Calculations on Ca2AgAl7 (P4mm) with r2SCAN yield an interband ε2 (3 eV) of 21 and an interband ε2 (5 eV) of 3.8.
With r2SCAN, we obtain for tetragonal Fe3 Pt1 Ti4 (#123) an interband ε2 (0.5 eV) of 37, an interband ε2 (0.75 eV) of 36, an interband ε2 (1 eV) of 33, an interband ε2 (1.25 eV) of 31, an interband ε2 (1.5 eV) of 31 and an interband ε2 (2 eV) of 19.